Computed values

Calculations on Nb2S3 (No. 162) with PBEsol yield a shear modulus of 43 GPa and a Young's modulus of 106 GPa.
Calculations on Pb3Se2S (No. 59) with r2SCAN+rVV10 yield a shear modulus of 30 GPa and a Young's modulus of 77 GPa.
Calculations on Pa2CuAu3 (No. 191) with r2SCAN yield a shear modulus of 61 GPa and a Young's modulus of 159 GPa.
Calculations on Ca7Mg10Al16Te40 (No. 146) with r2SCAN yield a shear modulus of 16 GPa and a Young's modulus of 39 GPa.
With r2SCAN, we obtain for Zr2Cu2As3 (No. 166) a shear modulus of 50 GPa and a Young's modulus of 131 GPa.
With r2SCAN+U+rVV10, we obtain for SnWO4 (No. 198) a shear modulus of 23 GPa and a Young's modulus of 53 GPa.
With r2SCAN, we obtain for RbPt2Ge2 (No. 69) a shear modulus of 17 GPa and a Young's modulus of 43 GPa.
Calculations on Ba5Sc2Hf2O11F2 (No. 139) with r2SCAN yield a shear modulus of 64 GPa and a Young's modulus of 164 GPa.